First-principles data

formula & space group & theory & result \\
\hline
KNaMgH$_4$ & Cmcm & r2SCAN meta-GGA & Bader partial charge averaged over K sites 0.77 e; Bader partial charge averaged over Na sites 0.87 e; Bader partial charge averaged over Mg sites 1.65 e; Bader partial charge averaged over H sites -0.82 e \\
Ca$_3$Ni$_4$Si$_2$ & C2/m & r2SCAN meta-GGA & Bader partial charge averaged over Ca sites 1.33 e; Bader partial charge averaged over Ni sites -0.81 e; Bader partial charge averaged over Si sites -0.38 e \\